Calculated properties

- Y₈Rh₅O₈(OH)₄Se₄S₄ (P2/m), (001) surface: r²SCAN+D4 work function 0.83 eV
- Zr₂NiP₂ (P6₃/mmc), (112̄8) surface, nonmagnetic calculation: r2SCAN meta-GGA work function 3.78 eV
- Pt₈Cu₃Ag₅ (R3̄m), (101̄4) surface: r²SCAN+rVV10 work function 5.01 eV
- Nb₂S₃ (P6₃/mmc), (0001) surface: r2SCAN meta-GGA work function 5.83 eV
- CaRh₃Ga₂ (P6/mmm), (112̄1) surface: r2SCAN meta-GGA work function 4.27 eV
- PtSbAs (Pnma), (100) surface: r2SCAN meta-GGA work function 5.09 eV
- NaTh2S3 (R-3m), (0001) surface: r2SCAN meta-GGA work function 1.29 eV
- Ba4Bi5As2 (P2/m), (100) surface: r²SCAN+rVV10 work function 3.60 eV